Calculated properties

DD-r²SCAN + one-dimensional multiphonon theory with HSE06 coupling gives a pair made of Al substituting for Ga and an O vacancy in β-gallium sesquioxide (C2/m, monoclinic) (3 Ga around the O site (mean 1.91 Å) and 6 O around the Ga site (mean 2.00 Å), M = 1 μ_B for charge +1, 0 μ_B for charge 0, charge 0 in its metastable form) (remark: one charge is never the lowest (negative U); the pair isn't bound at some charges; one vibration describes it poorly; near or past the s-wave limit, so it only shows fast capture; such values missed their lab check badly, and real capture can be far faster) a direct multiphonon electron capture cross-section at 300 K, charge state +1 of 2.7e-13 cm².
HSE06 + one-dimensional multiphonon theory gives a pair made of B substituting for Si and C substituting for Si in beta-trisilicon tetranitride (N↑ − N↓ equivalent to 1 μB at q = 0 and 0 μB at q = -1, higher-lying local minimum at q = -1) (remark: the pair isn't bound at some charges; from an extrapolated curve; near or past the s-wave limit, so it only shows fast capture; such values missed their lab check badly, and real capture can be far faster) a direct nonradiative multiphonon hole capture cross section at T = 300 K, initial charge state -1 of 1.5e-14 cm², a direct nonradiative multiphonon hole capture cross section at T = 150 K, initial charge state -1 of 2.5e-14 cm², a direct multiphonon rate coefficient for hole capture at T = 300 K into the defect with initial charge q = -1 of 1.7e-07 cm³/s and an activation energy of the hole capture cross section near 300 K for charge state -1 of -0.01 eV.
r²SCAN + one-dimensional multiphonon theory with HSE06 coupling predicts that Mo on Ge's site in rutile GeO2 (P42/mnm) (net spin 0 μB at charge +2 and 1 μB at charge +1) (remark: other routes probably dominate; such values missed their lab check badly, and real capture can be far faster) has a direct multiphonon electron capture cross-section at 300 K, charge state +2 of 3.1e-20 cm².
r²SCAN + one-dimensional multiphonon theory with HSE06 coupling predicts that a pair made of S substituting for O and an O vacancy in wurtzite zinc monoxide (N↑ − N↓ equivalent to 0 μB at q = +2 and 1 μB at q = +1, higher-lying local minimum at q = +1) (remark: one charge is never the lowest (negative U); from an extrapolated curve; near or past the s-wave limit, so it only shows fast capture; such values missed their lab check badly, and real capture can be far faster) has a direct multiphonon electron capture cross-section at 300 K, charge state +2 of 8.8e-14 cm².
r²SCAN + one-dimensional multiphonon theory with HSE06 coupling gives Ru substituting for Ti in rutile titanium(IV) oxide (P4₂/mnm, tetragonal) (μ_tot(q = 0) = 2 μB, μ_tot(q = -1) = 1 μB) (remark: depends on the cell's size; the host also self-traps holes; other routes probably dominate; such values missed their lab check badly, and real capture can be far faster) a direct nonradiative multiphonon hole capture cross section at T = 300 K, initial charge state -1 of 5.3e-23 cm².
HSE06 + one-dimensional multiphonon theory predicts that Mg on Si's site in 3C-SiC (F-43m) (net spin 2 μB at charge 0 and 1 μB at charge -1) (remark: from an extrapolated curve; other routes probably dominate; such values missed their lab check badly, and real capture can be far faster) has a direct multiphonon electron capture cross-section at 300 K, charge state 0 of 3.8e-21 cm², a direct multiphonon electron capture cross-section at 150 K, charge state 0 of 1.9e-21 cm², a direct multiphonon electron capture cross-section at 450 K, charge state 0 of 1e-20 cm², a direct multiphonon rate coefficient for electron capture at T = 300 K into the defect with initial charge q = 0 of 7.9e-14 cm³/s, an Eσ for electron capture near 300 K, initial charge state q = 0 of 0.05 eV and a direct nonradiative multiphonon hole capture cross section at T = 300 K, initial charge state -1 of 5.6e-15 cm².
DD-r²SCAN + one-dimensional multiphonon theory with HSE06 coupling gives Hf substituting for Y in cubic yttrium sesquioxide (at the Y site with 6 O neighbors (average distance 2.28 Å), spin moment 0 μB in the +1 charge state and 1 μB in the 0 charge state, with the +1 charge state in a metastable structure) (remark: from an extrapolated curve; near or past the s-wave limit, so it only shows fast capture; such values missed their lab check badly, and real capture can be far faster) a direct multiphonon electron capture cross-section at 300 K, charge state +1 of 4e-13 cm².
DD-r²SCAN + one-dimensional multiphonon theory with HSE06 coupling gives Hg substituting for Al in alpha-aluminum(III) oxide (R-3c, rhombohedral) (μ_tot(q = +2) = 1 μB, μ_tot(q = +1) = 2 μB) (remark: other routes probably dominate; depends on where the coupling is taken; such values missed their lab check badly, and real capture can be far faster) a direct nonradiative multiphonon hole capture cross section at T = 300 K, initial charge state +1 of 9.6e-21 cm².
DD-r²SCAN + one-dimensional multiphonon theory with HSE06 coupling predicts that Zn on Si's site next to interstitial O in diamond cubic Si (Fd-3m) (net spin 1 μB at charge -1 and 0 μB at charge -2) (remark: the pair isn't bound at some charges; one vibration describes it poorly; such values missed their lab check badly, and real capture can be far faster) has a direct multiphonon electron capture cross-section at 300 K, charge state -1 of 3.8e-16 cm².
HISS + one-dimensional multiphonon theory with HSE06 coupling predicts that O on As's site next to a vacancy of As in zinc-blende GaAs (F-43m) (net spin 0 μB at charge 0 and 1 μB at charge -1) (remark: one charge is never the lowest (negative U); the same atoms are lower as another defect; such values missed their lab check badly, and real capture can be far faster) has a direct multiphonon electron capture cross-section at 300 K, charge state 0 of 1.6e-15 cm².
r²SCAN + one-dimensional multiphonon theory with HSE06 coupling predicts that Ti substituting for Al in rhombohedral lanthanum aluminium oxide (μ_tot(q = +1) = 0 μB, μ_tot(q = 0) = 1 μB) (remark: other routes probably dominate; depends on where the coupling is taken; such values missed their lab check badly, and real capture can be far faster) has a direct multiphonon electron capture cross-section at 300 K, charge state +1 of 3e-16 cm².
HISS + one-dimensional multiphonon theory with HSE06 coupling predicts that Ti substituting for B in cubic boron monoarsenide (F-43m, cubic) (N↑ − N↓ equivalent to 0 μB at q = +1 and 1 μB at q = 0, higher-lying local minimum at q = +1) (remark: other routes probably dominate; such values missed their lab check badly, and real capture can be far faster) has a direct nonradiative multiphonon hole capture cross section at T = 300 K, initial charge state 0 of 1.6e-22 cm².